- CaCuAl2 [Cmcm]: r2SCAN meta-GGA elastic shear modulus 47.3 GPa, elastic modulus (E) 112 GPa, Poisson coefficient 0.18, density 3.41 g/cc, bulk modulus 54.5 GPa, elastic anisotropy (universal index) 0.62
- La3ZnO [Imma]: r2SCAN+rVV10 optical absorption per unit volume of a small spherical particle in water between 400 and 700 nm 23 μm²/μm³, optical absorption per unit volume of a small spherical particle in water between 700 and 1350 nm 5.0 μm²/μm³
- monoclinic C18H16Br2N4 [No. 14]: r2SCAN+rVV10 atomic volume 10.3 Å3/atom
- orthorhombic LiCs3P2O7 [No. 20]: r2SCAN meta-GGA Li-site V_zz -0.124 ×10²¹ V/m², asymmetry parameter of the electric field gradient at Li 0.81, size of the Li NMR quadrupolar coupling C_Q 0.120 MHz, highest ν_NQR(Li) 0.066 MHz, P-site V_zz 6.58 ×10²¹ V/m², asymmetry parameter of the electric field gradient at P 0.08
- monoclinic Cm(IO3)3 [No. 14]: r2SCAN shifted to the HSE06 gap zero-frequency electronic refractive index 1.96, high-frequency dielectric constant 3.85, refractive index at 589 nm 2.00, Δn(λ → ∞) 0.093, birefringence Δn at 589 nm 0.101, Abbe coefficient 32
- monoclinic Zn6Pt5Ni [No. 10]: r2SCAN meta-GGA DOS at E_F with SOC 0.23 per eV per atom, cohesive energy including spin-orbit coupling 3.80 eV/atom
- TiSiO4 [F-43m]: r2SCAN meta-GGA elastic shear modulus 27.7 GPa, elastic modulus (E) 77.1 GPa, Poisson coefficient 0.39, density 1.89 g/cc, bulk modulus 121 GPa, elastic anisotropy (universal index) 0.61
- tetragonal Sn2Sc4C [No. 139]: HSE06 hybrid DFT computed E_gap 0.00 eV